formula  system  method  remark  result
wurtzite AlN with B on 25% of the cation sites, with the dopants confined to every second basal plane  stress-free, Al36B12N48 cell  HSE06 hybrid DFT  -  static permittivity perpendicular to c (at fixed strain) 9.07; static permittivity along c (at fixed strain) 9.51
Mo(NMe2)4 adsorbed on β-Si3N4(0001) with 6.0 F and 6.0 NH per nm²  non-dissociative adsorption, θ = 0.67 nm⁻²  RPBE-D3//r2SCAN+rVV10  not checked against measurements  adsorption energy (negative if bound) -0.56 eV